At the PBE level, Ca2LuSbO6 (space group P21/c) shows an enthalpy of formation of -2.66 eV/atom.

According to r2SCAN, Li5Ni2H13 (space group P3m1) has an enthalpy of formation of -0.25 eV/atom.

According to PBE, La5V4N10 (space group I4/mmm) has an enthalpy of formation of -1.23 eV/atom.

According to r2SCAN, ordered Rb0.5Na0.5N3 (space group C2/m) has an enthalpy of formation of -0.13 eV/atom.

At the r2SCAN level, PbO2 (space group I41/amd) shows an enthalpy of formation of -0.89 eV/atom. In the lab, PbO2 (rutile, P42/mnm) shows a formation enthalpy of -277 kJ/mol, or -0.957 eV/atom (298 K).

According to optB86b-vdW, PdSe2 (space group C2/c) has an enthalpy of formation of -0.29 eV/atom.

According to r2SCAN, Ac2AuTl (space group Fm-3m) (no spin) has an enthalpy of formation of -0.63 eV/atom.

At the r2SCAN level, CuFeO2 (space group P41) shows an enthalpy of formation of -1.14 eV/atom. Measurements on CuFeO2 (hexagonal) find a formation enthalpy of -513 kJ/mol (298 K).